Computed values

r2SCAN+rVV10 predicts that As1 S1 Sn3 Te1 (P2₁/m) has a ħω_p of 3.44 eV, a r.m.s. Fermi speed of 6.67 ×10⁵ m/s, a λ × ρ0 of 29.8 ×10⁻¹⁶ Ω m², a ħω_p,min of 0.70 eV, an ωp,max of 4.51 eV and a ρλ product along the best axis of 18.1 ×10⁻¹⁶ Ω m².
DFT (r2SCAN) gives TaW4Cr (P4/mmm) a ħω_p of 6.37 eV, a r.m.s. Fermi speed of 7.69 ×10⁵ m/s, a λ × ρ0 of 9.80 ×10⁻¹⁶ Ω m², a ħω_p,min of 5.94 eV, an ωp,max of 6.58 eV and a ρλ product along the best axis of 9.27 ×10⁻¹⁶ Ω m².
DFT (r2SCAN) predicts that La3 P4 Rh7 (C2/m) has a ħω_p of 2.30 eV, a r.m.s. Fermi speed of 2.29 ×10⁵ m/s, a λ × ρ0 of 23.3 ×10⁻¹⁶ Ω m², a ħω_p,min of 2.24 eV, an ωp,max of 2.43 eV and a ρλ product along the best axis of 19.9 ×10⁻¹⁶ Ω m².
DFT (r2SCAN) gives As3 Ba2 Bi1 Pd4 (P4̄m2) a ħω_p of 3.51 eV, a r.m.s. Fermi speed of 4.38 ×10⁵ m/s, a λ × ρ0 of 19.7 ×10⁻¹⁶ Ω m², a ħω_p,min of 1.70 eV, an ωp,max of 4.13 eV and a ρλ product along the best axis of 14.5 ×10⁻¹⁶ Ω m².
DFT (r2SCAN) gives Ni6 P5 Sc2 (I4/mmm) a ħω_p of 4.00 eV, a r.m.s. Fermi speed of 4.20 ×10⁵ m/s, a λ × ρ0 of 13.4 ×10⁻¹⁶ Ω m², a ħω_p,min of 3.47 eV, an ωp,max of 4.23 eV and a ρλ product along the best axis of 11.7 ×10⁻¹⁶ Ω m².
DFT (r2SCAN) predicts that CaPdSn2 (Cmcm) has a ħω_p of 4.66 eV, a r.m.s. Fermi speed of 7.78 ×10⁵ m/s, a λ × ρ0 of 18.5 ×10⁻¹⁶ Ω m², a ħω_p,min of 4.49 eV, an ωp,max of 4.85 eV and a ρλ product along the best axis of 16.4 ×10⁻¹⁶ Ω m².
DFT (r2SCAN) predicts that Ga1 Y2 Zn2 (Cmmm) has a ħω_p of 4.47 eV, a r.m.s. Fermi speed of 4.72 ×10⁵ m/s, a λ × ρ0 of 12.4 ×10⁻¹⁶ Ω m², a ħω_p,min of 3.46 eV, an ωp,max of 4.99 eV and a ρλ product along the best axis of 9.72 ×10⁻¹⁶ Ω m².
DFT (r2SCAN) gives Co1 Fe2 V1 (F4̄3m) a ħω_p of 4.08 eV, a r.m.s. Fermi speed of 3.68 ×10⁵ m/s, a λ × ρ0 of 11.5 ×10⁻¹⁶ Ω m² and a current spin polarization of 56 %.
DFT (r2SCAN) predicts that Pd1 Pt1 Zn1 (Cm) has a ħω_p of 5.74 eV, a r.m.s. Fermi speed of 6.77 ×10⁵ m/s, a λ × ρ0 of 10.6 ×10⁻¹⁶ Ω m², a ħω_p,min of 4.64 eV, an ωp,max of 6.97 eV and a ρλ product along the best axis of 6.72 ×10⁻¹⁶ Ω m².
DFT (r2SCAN) gives Al1 Ca2 Ni6 Si1 (R3̄) a ħω_p of 3.01 eV, a r.m.s. Fermi speed of 2.77 ×10⁵ m/s, a λ × ρ0 of 16.7 ×10⁻¹⁶ Ω m², a ħω_p,min of 1.68 eV, an ωp,max of 3.50 eV and a ρλ product along the best axis of 12.6 ×10⁻¹⁶ Ω m².
DFT (r2SCAN) gives Cu1 Pt1 Y2 (Pmn2₁) a ħω_p of 3.42 eV, a r.m.s. Fermi speed of 3.86 ×10⁵ m/s, a λ × ρ0 of 17.0 ×10⁻¹⁶ Ω m², a ħω_p,min of 3.09 eV, an ωp,max of 3.69 eV and a ρλ product along the best axis of 14.0 ×10⁻¹⁶ Ω m².
DFT (r2SCAN) predicts that As2 O1 Sr1 Ti2 (P4/mmm) has a ħω_p of 1.13 eV, a r.m.s. Fermi speed of 1.97 ×10⁵ m/s, a λ × ρ0 of 79.4 ×10⁻¹⁶ Ω m², a ħω_p,min of 0.84 eV, an ωp,max of 1.26 eV and a ρλ product along the best axis of 68.2 ×10⁻¹⁶ Ω m².
DFT (r2SCAN) gives Ba2 Mg1 Rh2 (Immm) a ħω_p of 3.60 eV, a r.m.s. Fermi speed of 6.19 ×10⁵ m/s, a λ × ρ0 of 23.9 ×10⁻¹⁶ Ω m², a ħω_p,min of 3.31 eV, an ωp,max of 3.82 eV and a ρλ product along the best axis of 21.2 ×10⁻¹⁶ Ω m².
DFT (r2SCAN) predicts that Rh2 Sn5 (C2/c) has a ħω_p of 3.89 eV, a r.m.s. Fermi speed of 5.42 ×10⁵ m/s, a λ × ρ0 of 19.5 ×10⁻¹⁶ Ω m², a ħω_p,min of 3.21 eV, an ωp,max of 4.67 eV and a ρλ product along the best axis of 14.6 ×10⁻¹⁶ Ω m².
DFT (r2SCAN) predicts that Bi1 Nb1 Se2 (R3̄m) has a ħω_p of 4.81 eV, a r.m.s. Fermi speed of 6.26 ×10⁵ m/s, a λ × ρ0 of 15.6 ×10⁻¹⁶ Ω m², a ħω_p,min of 2.61 eV, an ωp,max of 5.59 eV and a ρλ product along the best axis of 12.2 ×10⁻¹⁶ Ω m².
DFT (r2SCAN) gives Ge2 Ni8 Pt1 (Immm) a ħω_p of 3.17 eV, a r.m.s. Fermi speed of 2.31 ×10⁵ m/s, a λ × ρ0 of 13.1 ×10⁻¹⁶ Ω m², a ħω_p,min of 2.63 eV, an ωp,max of 3.73 eV and a ρλ product along the best axis of 9.35 ×10⁻¹⁶ Ω m².
DFT (r2SCAN) predicts that LaMgAuZn2 (Imm2) has a ħω_p of 5.20 eV, a r.m.s. Fermi speed of 6.26 ×10⁵ m/s, a λ × ρ0 of 11.9 ×10⁻¹⁶ Ω m², a ħω_p,min of 4.36 eV, an ωp,max of 5.64 eV and a ρλ product along the best axis of 10.0 ×10⁻¹⁶ Ω m².
r2SCAN+rVV10 gives Ag4 Sb4 Sr3 (Immm) a ħω_p of 2.16 eV, a r.m.s. Fermi speed of 5.50 ×10⁵ m/s, a λ × ρ0 of 61.7 ×10⁻¹⁶ Ω m², a ħω_p,min of 0.72 eV, an ωp,max of 2.75 eV and a ρλ product along the best axis of 40.5 ×10⁻¹⁶ Ω m².
DFT (r2SCAN) gives Mg1 Pt6 Y1 (P4/mmm) a ħω_p of 4.82 eV, a r.m.s. Fermi speed of 4.07 ×10⁵ m/s, a λ × ρ0 of 9.50 ×10⁻¹⁶ Ω m², a ħω_p,min of 4.29 eV, an ωp,max of 5.06 eV and a ρλ product along the best axis of 8.80 ×10⁻¹⁶ Ω m².
DFT (r2SCAN) predicts that Fe2 Ni1 (P3̄m1) has a ħω_p of 6.76 eV, a r.m.s. Fermi speed of 4.58 ×10⁵ m/s, a λ × ρ0 of 6.83 ×10⁻¹⁶ Ω m², a ħω_p,min of 6.23 eV, an ωp,max of 7.01 eV and a ρλ product along the best axis of 6.02 ×10⁻¹⁶ Ω m².
DFT (r2SCAN) gives Ca1 Mg6 Zr1 (P4/mmm) a ħω_p of 2.73 eV, a r.m.s. Fermi speed of 3.75 ×10⁵ m/s, a λ × ρ0 of 27.2 ×10⁻¹⁶ Ω m², a ħω_p,min of 2.28 eV, an ωp,max of 2.92 eV and a ρλ product along the best axis of 24.1 ×10⁻¹⁶ Ω m².
DFT (r2SCAN) gives Y2Mg3Ga2 (C2/m) a ħω_p of 3.65 eV, a r.m.s. Fermi speed of 4.30 ×10⁵ m/s, a λ × ρ0 of 17.3 ×10⁻¹⁶ Ω m², a ħω_p,min of 2.84 eV, an ωp,max of 4.13 eV and a ρλ product along the best axis of 13.5 ×10⁻¹⁶ Ω m².
DFT (r2SCAN) predicts that Ga9 La2 Ru5 (I4/mmm) has a ħω_p of 2.28 eV, a r.m.s. Fermi speed of 3.57 ×10⁵ m/s, a λ × ρ0 of 37.2 ×10⁻¹⁶ Ω m², a ħω_p,min of 2.03 eV, an ωp,max of 2.40 eV and a ρλ product along the best axis of 32.9 ×10⁻¹⁶ Ω m².
DFT (r2SCAN) predicts that MoFeP (Pnma) has a ħω_p of 1.45 eV, a r.m.s. Fermi speed of 1.66 ×10⁵ m/s, a λ × ρ0 of 43.3 ×10⁻¹⁶ Ω m², a ħω_p,min of 1.35 eV, an ωp,max of 1.56 eV and a ρλ product along the best axis of 40.3 ×10⁻¹⁶ Ω m².
DFT (r2SCAN) gives Cr1 Fe3 Pd6 (P2₁/m) a ħω_p of 2.90 eV, a r.m.s. Fermi speed of 2.61 ×10⁵ m/s, a λ × ρ0 of 21.9 ×10⁻¹⁶ Ω m², a ħω_p,min of 2.52 eV, an ωp,max of 3.36 eV and a ρλ product along the best axis of 18.4 ×10⁻¹⁶ Ω m².
r2SCAN+rVV10 predicts that As3 La8 Si1 Te4 (R3̄m) has a ħω_p of 3.45 eV, a r.m.s. Fermi speed of 6.04 ×10⁵ m/s, a λ × ρ0 of 25.7 ×10⁻¹⁶ Ω m², a ħω_p,min of 3.14 eV, an ωp,max of 3.59 eV and a ρλ product along the best axis of 24.0 ×10⁻¹⁶ Ω m².
DFT (r2SCAN) gives Ga2 Ni2 Ti1 (Pmmn) a ħω_p of 3.69 eV, a r.m.s. Fermi speed of 4.19 ×10⁵ m/s, a λ × ρ0 of 16.2 ×10⁻¹⁶ Ω m², a ħω_p,min of 1.72 eV, an ωp,max of 4.58 eV and a ρλ product along the best axis of 10.9 ×10⁻¹⁶ Ω m².
DFT (r2SCAN) predicts that V1 Zn1 (P2₁/m) has a ħω_p of 1.96 eV, a r.m.s. Fermi speed of 1.90 ×10⁵ m/s, a λ × ρ0 of 27.1 ×10⁻¹⁶ Ω m², a ħω_p,min of 1.21 eV, an ωp,max of 2.86 eV and a ρλ product along the best axis of 13.6 ×10⁻¹⁶ Ω m².
DFT (r2SCAN) gives Ca1 Co1 Zn11 (C2/m) a ħω_p of 3.76 eV, a r.m.s. Fermi speed of 4.89 ×10⁵ m/s, a λ × ρ0 of 19.2 ×10⁻¹⁶ Ω m², a ħω_p,min of 2.53 eV, an ωp,max of 4.47 eV and a ρλ product along the best axis of 14.5 ×10⁻¹⁶ Ω m².
DFT (r2SCAN) predicts that N1 P3 Se4 Y8 (R3̄m) has a ħω_p of 3.43 eV, a r.m.s. Fermi speed of 6.04 ×10⁵ m/s, a λ × ρ0 of 26.6 ×10⁻¹⁶ Ω m², a ħω_p,min of 2.67 eV, an ωp,max of 3.75 eV and a ρλ product along the best axis of 22.5 ×10⁻¹⁶ Ω m².
DFT (r2SCAN) gives Al1 Co1 Si1 (P2₁/m) a ħω_p of 4.27 eV, a r.m.s. Fermi speed of 4.32 ×10⁵ m/s, a λ × ρ0 of 12.8 ×10⁻¹⁶ Ω m², a ħω_p,min of 4.01 eV, an ωp,max of 4.54 eV and a ρλ product along the best axis of 11.1 ×10⁻¹⁶ Ω m².
DFT (r2SCAN) gives Ca1 Pt6 Sc5 (Cmmm) a ħω_p of 6.13 eV, a r.m.s. Fermi speed of 7.21 ×10⁵ m/s, a λ × ρ0 of 9.74 ×10⁻¹⁶ Ω m², a ħω_p,min of 5.86 eV, an ωp,max of 6.30 eV and a ρλ product along the best axis of 9.06 ×10⁻¹⁶ Ω m².